First-principles data

compound & system & method & remark & (-1/-2) charge transition level above the a-In₂O₃ VBM [eV] & (-1/-3) charge transition level above the a-In₂O₃ VBM [eV] \\
\hline
near-interface indium vacancy in a-HfO₂/a-In₂O₃ & z = 3.0 Å into amorphous In₂O₃, with z = 0 at interface 1 & HSE06 & one site in one model; one charge is only metastable; the glass itself may hold the carrier; includes a wider rearrangement of the stack; this method missed its lab check & 2.82 & 2.08 \\